Calculated properties

Formula & Space group & Theory & Result \\
\hline
ReLiKBr₆ & P3̄1c & r2SCAN+rVV10 & average Bader volume per K atom 21.9 Å^3; average Bader volume per Li atom 3.8 Å^3; average Bader volume per Re atom 15.0 Å^3; average Bader volume per Br atom 38.5 Å^3 \\
AlTiSc & P6₃/mmc & r2SCAN meta-GGA & imaginary dielectric function ε2 (interband only) at 0.5 eV 33; imaginary dielectric function ε2 (interband only) at 0.75 eV 29; imaginary dielectric function ε2 (interband only) at 1 eV 34; imaginary dielectric function ε2 (interband only) at 1.25 eV 40; imaginary dielectric function ε2 (interband only) at 1.5 eV 29; imaginary dielectric function ε2 (interband only) at 2 eV 21 \\
Ga₃Au₄ScSr₂ & P4̄m2 & r2SCAN meta-GGA & average Sr Bader charge 1.42 e; average Sc Bader charge 1.53 e; average Au Bader charge -1.23 e; average Ga Bader charge 0.19 e \\
FeMo₃Ta₄ & Pmmm & r2SCAN meta-GGA & plasma frequency 4.95 eV; rms band velocity at the Fermi level 5.43 ×10⁵ m/s; ρ·λ 11.9 ×10⁻¹⁶ Ω m²; minimum plasma frequency 3.31 eV; maximum plasma frequency 5.86 eV; ρλ product along the best axis 8.66 ×10⁻¹⁶ Ω m² \\
Li3MnV4O12 & P1 & r2SCAN+U & principal EFG component Vzz at the Mn site 3.93 ×10²¹ V/m²; quadrupole asymmetry parameter for manganese 0.60; Mn NQCC (absolute value) 31.4 MHz; position of the highest-frequency peak in the manganese NQR spectrum 8.87 MHz \\
Al₂VTi₃C₂ & P3m1 & r2SCAN meta-GGA & 400–700 nm absorption cross section per volume of a sphere in water in the small-particle limit 13 μm²/μm³; 700–1350 nm absorption cross section per volume of a sphere in water in the small-particle limit 5.8 μm²/μm³ \\
Pd₃Zr₂Mg & P3̄m1 & r2SCAN meta-GGA & L* 72; CIE 1976 a* coordinate 0.00; CIE 1976 b* coordinate 9; C* (CIELAB color) 9 \\
SnCdNa₂S₄ & I4̄ & r2SCAN+rVV10 shifted to the HSE06 gap & refractive index perpendicular to the c axis at 589 nm 2.23; refractive index nc at 589 nm 2.17 \\